formula; space group; case; theory; result
CrB4 (chromium tetraboride); Immm; +1.6% [100] uniaxial strain; r2SCAN; "d_max from B to its first coordination shell 1.860 Å; mean transverse strain ε_trans -0.219 %"
AlBN2; Cm; +1% equibiaxial strain in (100); r2SCAN+rVV10; "d_max from B to its first coordination shell 1.522 Å; strain perpendicular to the (100) plane -0.757 %"
AlB2N3; Cm; at a pressure of 8 GPa; r2SCAN+rVV10; "d_max from B to its first coordination shell 1.473 Å; volume change -3.994 %"
CrB-type molybdenum monoboride; -; +0.5% equibiaxial strain in (010); r2SCAN; "d_max from B to its first coordination shell 1.852 Å; strain perpendicular to the (010) plane -0.387 %"
InGaB2N4; Amm2; +3.6% uniaxial strain along [010]; r2SCAN; "d_max from B to its first coordination shell 1.877 Å; mean transverse strain ε_trans -0.724 %"
AlB4N5; Imm2; -1% equibiaxial strain in (001); r2SCAN; "d_max from B to its first coordination shell 1.618 Å; strain perpendicular to the (001) plane 0.617 %"
CoB (cobalt monoboride); Pnma; +1.5% equibiaxial strain in (010); r2SCAN; "d_max from B to its first coordination shell 2.129 Å; strain perpendicular to the (010) plane -1.323 %"
Hf3BN2; Immm; -1.5% equibiaxial strain in (001); r2SCAN; "d_max from B to its first coordination shell 2.317 Å; strain perpendicular to the (001) plane 0.809 %"